DFT results

Al substituting for Ru at the Σ7 (321)[-111] symmetric tilt grain boundary in CsCl-type RuAl, one antisite atom per 1.00 nm² / r2SCAN (remark: not checked against measurements) / solute binding energy at the most stable site relative to a substitutional site in bulk RuAl, negative if bound -0.47 eV